crystal	space group	case	method	remark	net magnetic moment μ [μ_B/atom]
BaSr2Ru3O9	P4/mmm	+0.8% biaxial strain in the (100) plane	GGA-PBEsol	-	0.30
tetragonal Ca4Sc2Mn2O11	No. 123	-	GGA-PBE	not the ground state	0.32